Calculated properties

crystal; symmetry; system; method; work function [eV]
NiSe2; P-3m1; sheet, 5 layers; DFT-LDA; 5.1
Ga3RhSc2(10-10) surface; P6_3/mmc; 9.1 Å slab; hybrid DFT (HSE06); 3.6